First-principles data

C15H14BrNO2 in P-1 by r²SCAN+rVV10 shifted to the HSE06 gap -> n (λ = 589 nm, E at 45° to a) 1.63, principal refractive index at 589 nm (19° from b) 1.85, 589 nm refractive index for polarization 47° off the c-axis 2.01
K4PdO4 in I4/m by r2SCAN meta-GGA -> visible light transmittance of a 10 nm film 85 %, bandwidth of hyperbolic dispersion 0.49 eV, mean imaginary part of the interband dielectric function from 800 to 2500 nm 3.6
LaCu2As2O4Se2 in C2/m by r2SCAN meta-GGA -> atomic volume 17.9 A^3/atom
MoN2F4 in P-1 by GW (G0W0 from r²SCAN) -> calculated Eg (direct) 3.22 eV, calculated Eg (with SOC) 3.14 eV, spectral weight of the quasiparticle peak at the VBM 0.70, quasiparticle renormalization factor Z at the CBM 0.72
La2ScRh4Sn3 in P-4m2 by r2SCAN meta-GGA -> wavelength of the dip in reflectivity 670 nm, reflectivity at the dip wavelength 46 %
Pa2SCl8 in C2/m by r²SCAN+SOC -> hole-band spin splitting 0.00 meV, VB spin-splitting coefficient α 0.00 eV Å, conduction-band spin splitting Δc 0.00 meV, conduction-band spin-splitting coefficient α 0.00 eV Å
LuAgPb in P-62m by r2SCAN meta-GGA -> first-neighbor distance r(Ag–Pb) 2.84 Å, first-neighbor distance r(Lu–Pb) 3.14 Å
Sc2Nb4Ga3C3 in C2/c by r2SCAN meta-GGA -> product of resistivity and electron mean free path along the least favourable axis 31.9 ×10⁻¹⁶ Ω m²
MgNiIrSn in F4̄3m, No. 216 by r2SCAN meta-GGA -> average atomic basin volume of magnesium from Bader analysis 5.1 Å³, average atomic basin volume of nickel from Bader analysis 14.6 Å³, average atomic basin volume of iridium from Bader analysis 24.4 Å³, average atomic basin volume of tin from Bader analysis 16.7 Å³
Sr3Te2S in I4/mmm by r²SCAN+SOC -> hole-band spin splitting 0.00 meV, VB spin-splitting coefficient α 0.00 eV Å, conduction-band spin splitting Δc 0.00 meV, conduction-band spin-splitting coefficient α 0.00 eV Å
Ba₂AgP₂ in C2/m, No. 12 by r²SCAN+rVV10 -> bulk/shear modulus ratio 1.81, longitudinal elastic wave velocity (vl) 4.12 km s⁻¹, shear wave velocity 2.33 km s⁻¹, vm 2.59 km s⁻¹, Debye temp. 255 K, lower limit of lattice thermal conductivity 0.54 W/m-K
Sr₂Co₂CP₂ in C2/m, No. 12 by r2SCAN meta-GGA -> relative change in magnetic moment per unit volumetric strain, (dM/M)/(dV/V) 3.25, bulk modulus B 76.6 GPa